DFT results

We ran DFT (PBEsol) on the (110) facet of TaTiVC3 (space group I4mm, no. 107) (6.5 Å thin film) and found that its surface formation energy is 1.6 J m⁻².

We ran WC on rhombohedral FeF3 (space group R-3c) (remark: not the ground state) and found that its largest local magnetic moment (spin contribution) is 4.177 μB. Experimentally, it has an ordered moment of 4.45 μB (rhombohedral, for Fe, neutron diffraction).

When an As atom occupying a Te lattice site (site 1 of 6) in Bi3SbTe6 (space group P1, no. 1) (substituted fraction x = 1/18) is calculated with PBE+D3(BJ), the lattice parameter a is 4.352 Å, the lattice constant b is 7.456 Å, the lattice parameter c is 10.31 Å, the average nearest-neighbor distance at the 3-coordinate dopant site is 2.848 Å and the relative change in volume per atom is -2.276 %.

When an Ag atom occupying a Zn lattice site (site 2 of 2) in Zn4CaSrP4 (space group P-1, no. 2) (substituted fraction x = 1/12) is calculated with DFT (PBEsol), the calculated largest energy gap near the Fermi level is 0.668 eV and the calculated highest occupied to lowest unoccupied eigenvalue gap is 0.000 eV.